compound & space group & case & theory & remark & surface energy γ [J/m2] \\
\hline
monoclinic manganese(II) arsenate (Mn3(AsO4)2) & No. 14 & (1 0 0) face & r²SCAN+U & - & 0.50 \\
monoclinic MnNbOF5·4H2O & No. 4 & (0 0 1) face & r²SCAN+U+rVV10 & - & 0.41 \\
hexagonal PbSc3N2 & No. 194 & (10-10) face & PBEsol & - & 1.37 \\
hexagonal ScAuGe & No. 186 & (10-13) face & r²SCAN & - & 1.30 \\
rhombohedral GeSi7 & No. 160 & (01-15) face & r²SCAN & may be polar & 1.47 \\
tetragonal Fe3B2 & No. 127 & (2 2 1) face & PBEsol & - & 2.97 \\
BaLa2O4 & Pnma & (100) surface & r²SCAN & - & 0.79 \\
orthorhombic Fe5Ga3Ge2 & No. 63 & (1 1 2) face & r²SCAN & - & 1.52 \\
KScSiO4 & P31c & (11-23) surface & r²SCAN & perhaps lowered by a distortion & 1.14 \\
orthorhombic TiVN & No. 31 & (0 1 1) face & r²SCAN & - & 2.81 \\
InF3 & R-3c & (01-15) surface & r²SCAN & - & 0.76 \\
tetragonal cadmium diarsenide (CdAs2) & No. 98 & (1 0 0) face & r²SCAN+rVV10 & - & 0.69 \\
monoclinic Fe8Co2Ga & No. 12 & (0 1 0) face & r²SCAN & - & 2.43 \\
monoclinic BeAlH5 & No. 4 & (1 0 1) face & r²SCAN & may be polar & 1.16 \\
triclinic Ba10Cu5O17 & No. 2 & (0 1 1) face & r²SCAN & - & 0.44 \\
chalcopyrite copper aluminum disulfide & No. 122 & (1 0 2) face & r²SCAN+rVV10 & - & 0.86 \\